{"formula": "GaY₃La₂Se₄", "sg": "Cm, monoclinic", "xc": "DFT-PBEsol", "mean distance from La to its 6 nearest neighbours [Å]": 2.972, "mean distance from Y to its 6 nearest neighbours [Å]": 2.912}